Simulation summary

Compound	Symmetry	Method	net magnetic moment μ [μB per atom]
zinc hydroxyfluoride (Zn(OH)F)	P2_1	DFT-r2SCAN	0.00
Ni2MgO3	I4/mmm	DFT-r2SCAN	0.00
CuVCl3	P63/m	r²SCAN+rVV10	0.00
IrLuC	P2_13	DFT-PBE	0.00
ReWLi2O6	R3	DFT-r2SCAN	0.00
BeMn2B2	P4/mbm	DFT-r2SCAN	0.00
Fe2AcLaO6	R-3	r²SCAN+rVV10	0.00
LuAuO2	P63/mmc	r²SCANh	0.00
RbTlPbO2	P21/c	r²SCAN+rVV10	0.00
Cs2SbCl6	I4_1/amd	HSEsol	0.00
Ti3La2O9	Cmmm	DFT-r2SCAN	0.00
ZnTi6Te	Pm-3	DFT-r2SCAN	0.29